r2SCAN+rVV10 gives Cu5Te2F [#1] a volume of 17.2 Å³ per atom. r2SCAN+rVV10 gives BiAuO(SO4) [#2] a volume of 15.8 Å³ per atom. r2SCAN+U gives CoMnO2(BO3) [#14] a volume of 8.4 Å³ per atom. r2SCAN predicts that LaMgTiN3 [#63] has a volume of 12.8 Å³ per atom. r2SCAN+rVV10 gives MnAuNbS4 [#156] a volume of 18.6 Å³ per atom. r2SCAN+U predicts that CaNiO2 [#15] has a volume of 11.2 Å³ per atom. r2SCAN predicts that Ba2AgAu6 [#139] has a volume of 25.4 Å³ per atom. r2SCAN predicts that Cu3Os4O12 [#204] has a volume of 10.6 Å³ per atom. r2SCAN predicts that W5AuBi [#115] has a volume of 18.6 Å³ per atom. r2SCAN predicts that Cu5Si3 [#11] has a volume of 13.2 Å³ per atom. r2SCAN gives Ga5RuO4 [#12] a volume of 12.1 Å³ per atom. r2SCAN gives Ba2CuZrN3 [#99] a volume of 19.2 Å³ per atom. r2SCAN gives SrCo2NbN3 [Cmc21] a volume of 15.2 Å³ per atom. HSE06 predicts that BaBe(CO3)2 [#5] has a volume of 12.8 Å³ per atom. r2SCAN+U+rVV10 predicts that ZnNiSb2O5 [#2] has a volume of 15.4 Å³ per atom. r2SCAN gives Sc7Zr2S11 [P-1] a volume of 19.1 Å³ per atom. r2SCAN predicts that Sc15Ru16N15 [P3] (no spin) has a volume of 12.4 Å³ per atom. r2SCAN+U predicts that Co7(CO3)(P2O7)3 [P-1] has a volume of 11.0 Å³ per atom. r2SCAN+rVV10 predicts that ZrSnS4 [#11] has a volume of 25.1 Å³ per atom. r2SCAN+rVV10 gives Ta2VBi [#131] a volume of 18.1 Å³ per atom. r2SCAN+rVV10 gives ZrMo2O7 [Cmmm] a volume of 12.9 Å³ per atom. r2SCAN+U predicts that NiPd2O5 [#12] has a volume of 11.7 Å³ per atom. r2SCAN predicts that V2SiO4 [#74] has a volume of 10.1 Å³ per atom. r2SCAN predicts that Sr2B [#10] has a volume of 37.7 Å³ per atom. r2SCAN gives ScTiCN [#160] a volume of 10.8 Å³ per atom. HSE06+D3 gives C26H26O2N10S14 [P-1] a volume of 12.7 Å³ per atom. r2SCAN predicts that CuZn2FeO4 [#164] has a volume of 11.7 Å³ per atom. SCAN gives MnTiO4 [#109] a volume of 9.7 Å³ per atom. r2SCAN gives YMgIr [#62] a volume of 20.4 Å³ per atom. r2SCAN predicts that RuIr11 [#2] has a volume of 14.1 Å³ per atom. r2SCAN+rVV10 gives MgRu2Te5 [#44] a volume of 23.9 Å³ per atom. r2SCAN+rVV10 gives Be3Sb2P4 [P1] a volume of 18.9 Å³ per atom.